Computed values

* CuAl$_2$ [I4/mcm, #140], one Ar atom captured by the Al monovacancy, Ar coordinated by 11 Al and 4 Cu: r²SCAN (remark: not checked against measurements; the small cell strains the interstitial, raising its energy) interstitial Ar–vacancy binding energy without zero-point correction (positive = attractive) 2.54 eV, binding energy E$_b$ between the vacancy and the Ar interstitial (zero-point vibrations included, positive if binding is favourable) 2.54 eV
* the gas-phase dissociation CHI2 → CHI + I: B2GP-PLYP-D3(BJ)//ωB97X-D3(BJ) (remark: not checked against measurements; a ground state's spin is unsure) bond dissociation energy at 0 K 2.56 eV
* hydrogen-terminated silicon (111) with one hydrogen atom on each outermost silicon atom, C atom (in C3H9Si; bonded to 3 H and Si; one of 3 alike) of the adsorbed product of the step Si-H* + SiMe3(NMe2) → Si-SiMe3* + HNMe2, adsorbate coverage of 0.87 per nm²: PBEsol ΔSCF on r²SCAN+rVV10 geometries (remark: its lab check passed, but had no case like this; the product may have lower forms) BE(C 1s) relative to E$_{vac}$ of the surface prior to adsorption (single-line experimental calibration) 288.76 eV
* 4H-SiC, point defect C$_{\mathrm{Si}}$, 4H polytype, charge 0, C3v symmetry, local vibrational mode: the highest of 3, mostly of atoms other than the defect's C, in a phonon gap: r²SCAN mode KE fraction on C at 1.68 Å from the defect C (maximum over 2 such atoms) 0.17, squared amplitude of the mode's normalized mass-weighted eigenvector on one C atom 1.67 Å from the defect's C 0.14, squared amplitude of the mode's normalized mass-weighted eigenvector on one C atom 1.69 Å from the defect's C 0.12, fraction of the mode's kinetic energy on a C atom 1.68 Å from the defect C (smaller fraction of 2 such atoms) 0.10